Computed values

Crystal & Space group & System & Functional & Electron effective mass [m_e] \\
\hline
HgCs₂S₂ & Pbam, orthorhombic & - & GLLB-SC & 0.70 \\
Cd₆SeSTe₄ & P3, trigonal & +2.4% uniaxial strain along [1-100] & r2SCAN & 0.10 \\
CuAu-ordered GaP₀.₅As₀.₅ & - & - & PBEsol & 0.07 \\
TiZrSrBaO₆ & Pmmm, orthorhombic & - & rVV10+U & 0.69 \\